r2SCAN+rVV10 gives KYCuS3 (P21/m) an ε′(633 nm) of 4.1 and an ε_2 at 633 nm of 1.5. r2SCAN+rVV10 gives InBi4Se7 (P-3m1, No. 164) an ε_2^inter(0.5 eV) of 4.5, an ε_2^inter(0.75 eV) of 13, an ε_2^inter(1 eV) of 6.8, an ε_2^inter(1.25 eV) of 7.7, an ε_2^inter(1.5 eV) of 13 and an ε_2^inter(2 eV) of 13. r2SCAN predicts that CeTl3F7 (Cm, No. 8) has a Tl 6s electron count per atom (filled states) of 1.8, an occupied Tl 6s band centre relative to the VBM of -1.81 eV, a Tl 6p electron count per atom (filled states) of 0.4, an occupied Tl 6p band centre relative to the VBM of -2.78 eV, a Ce 5d electron count per atom (filled states) of 1.2 and an occupied Ce 5d band centre relative to the VBM of -3.56 eV. r2SCAN+rVV10 gives HfS2Br2 (P-1) an electron effective mass of 3.60 m_e. r2SCAN gives NpU2Na3S6 (C2/m, No. 12) a U 6d electron count per atom (filled states) of 2.1, a U 5f electron count per atom (filled states) of 3.1, an E_F-referenced center of mass of the occupied U 5f partial DOS of -0.79 eV, a Np 6d electron count per atom (filled states) of 2.0, a Np 5f electron count per atom (filled states) of 4.1 and an E_F-referenced center of mass of the occupied Np 5f partial DOS of -1.49 eV. r2SCAN+rVV10 gives C14H10O2N4 (P-1) a mean net atomic charge of C from Bader analysis of 0.48 e, a mean net atomic charge of H from Bader analysis of 0.09 e, a mean net atomic charge of O from Bader analysis of -1.19 e and a mean net atomic charge of N from Bader analysis of -1.29 e. r2SCAN gives tin-119 Mössbauer spectra of SnAlAu4Mg2 (R-3m, No. 166) a δ(Sn) relative to CaSnO3 or SnO2 of 2.22 mm/s, a Sn quadrupole splitting of -0.52 mm/s, a Sn-site V_zz of 6.24 ×10²¹ V/m² and a (V_xx − V_yy)/V_zz at the Sn site of 0.00. r2SCAN gives Pd4SrB (P6/mmm, No. 191) a formation enthalpy of -0.55 eV atom⁻¹.